First-principles data

monoclinic hafnium(IV) oxide (P21/c, No. 14), tungsten at an interstitial site (W_{i}), spin magnetic moments of 1 and 0 μB in charge states +1 and 0, respectively / HISS (remark: the spin is unsure) / mass-weighted displacement ΔQ between charge states +1 and 0: 2.74 amu^½ Å / max. atomic displacement, +1/0: 0.15 Å